crystal; symmetry; system; functional; result
In2AsBi; I-42d; (110) surface, 6.9 Å thick film; PBEsol+D3; E_vac − E_VBM 4.51 eV
Pd2Au8Al; C2/m; -; DFT (PBEsol); DOS within ~0.4 eV of EF 0.361 states/eV per atom